Calculations on tetragonal potassium hexachlorostannate(IV) with rSCAN yield a calculated electronic band gap of 3.18 eV.

Calculations on HfPbS3 (Pm-3m, No. 221) with SCAN yield a calculated electronic band gap of 0.84 eV.

Calculations on Hf2Se6Ti (R-3, No. 148) with DFT (LDA) yield a calculated electronic band gap of 0.00 eV.

With HSE06@PBE, we obtain for InGa3Al2N6 (Cm) a calculated electronic band gap of 3.05 eV.

With HSE06@PBE, we obtain for CdSbAlS4 (I-4) (at 3 GPa) a calculated electronic band gap of 0.58 eV.

With HSE06@PBE, we obtain for ordered Ge0.5Si0.5O2 (Fmmm, No. 69) a calculated electronic band gap of 6.07 eV.

Calculations on BaSeTe (Fmmm, No. 69) (biaxial ε_∥ = +1%, (010) plane) with GW (G₀W₀@PBE) yield a calculated electronic band gap of 1.18 eV.

Calculations on AlCu3In2O6 (C2/m, No. 12) with DFT (LDA) yield a calculated electronic band gap of 0.61 eV.

With DFT-HSE06, we obtain for Ga2InLuO6 (Cm, No. 8) a calculated electronic band gap of 3.49 eV.

Calculations on Sn3GeSi2N8 (Imm2) (+2.25% shear strain between [001] and [010]) with HSE06@PBE yield a calculated electronic band gap of 2.03 eV.

As measured, Si0.5Ge0.5 (alloy, amorphous) has an optical gap of 1.45 eV (film, hydrogenated a-Si,Ge:H, about 50 at.% Ge, glow discharge, Tauc plot). Calculations on 2H-Si0.5Ge0.5 with DFT-HSE06 yield a calculated electronic band gap of 1.01 eV.

Calculations on dipotassium telluride (Fm-3m, No. 225) (P = 2 GPa) with DFT (LDA) yield a calculated electronic band gap of 2.17 eV.